r²SCAN+rVV10 predicts that the band of the antisymmetric deformation of CH3 bonded to Mo (2 modes per cell) at the reacting site after the step O-MoCl4* + AlMe3 → O-MoMeCl3* + AlMe2Cl (earlier: MoCl5 binds at O-H and loses Cl as HCl) on α-cristobalite SiO₂(101) surface with 4.9 single silanol groups per nm² (A_cell = 1.6 nm²) (remark: not checked against measurements; the product may have lower forms) has an IIR per cell (E ⊥ surface) of 3.7 km/mol.